DFT results

Q: What does PBEsol+SOC give for V2Se3Te [R3m, #160]?
A: The largest single-site spin moment (m_max) is 0.950 Bohr magnetons and the max. abs. orbital moment on a single atom is 0.006 Bohr magnetons.

Q: What does DFT (r2SCAN) give for Li4BiMn3O8 [R-3m, #166]?
A: The largest single-site spin moment (m_max) is 4.190 Bohr magnetons.